First-principles data

* 2H-WSe2: LDA electron effective mass 0.45 electron masses
* TiHf2N3 in P-3m1, #164, -3% equibiaxial strain in (0001): GGA-PBEsol strain normal to the (0001) plane 2.652 %
* SnPbSr6O2 in P4/mmm, #123, ε = +2% along [100], all other strain components zero: MACE-MPA-0+D3(BJ) (machine-learned potential) energy relative to the unstrained cell 2.943 meV/atom, uniaxial stress, positive in tension 1.715 GPa
* HgZn4S5 in R3m, +0.5% uniaxial strain along [1-100]: Stillinger-Weber (force field) energy relative to the unstrained cell 0.111 meV/atom, uniaxial stress, positive in tension 0.343 GPa
* KCsGe2Cl6 in P4/mmm, #123: GGA-PBEsol hole mass (harmonic mean over directions) 0.055 m_e
* AlGaSc3N5 in I4mm, #107, +1.5% equibiaxial strain in (001): r²SCAN lattice constant a 3.158 Å, lattice constant c 21.61 Å, density 4.648 g/cm³, mean distance to the nearest neighbour 2.104 Å, shortest distance from Al to its first shell of neighbours 2.052 Å, longest distance from Al to its first shell of neighbours 2.233 Å
* AgMnSi in F-43m: GGA-PBE volume 18.1 Å³ per atom
* Al3GaIn2N6 in Cm, #8, under uniaxial strain of +1.6% in the [010] direction: GGA-PBEsol electron effective mass 0.19 electron masses
* Mo2W2Te5SSe2 in Cm, #8, +2.4% equibiaxial strain in (100): HSE03 theoretical band gap 0.65 eV
* BiNaSeTe in P3m1, #156: AM05 electron effective mass 0.35 electron masses
* Hf5P5O2 in C2/m: GGA-PBE volume 16.7 Å³ per atom
* ZrNbPb2O6 in P4/mmm, #123: GGA-PBE density 8.139 g/cm³, mean distance to the nearest neighbour 2.222 Å, lattice constant a 4.140 Å, lattice constant c 8.267 Å, mean distance from the Zr site to its 6 nearest neighbours 2.088 Å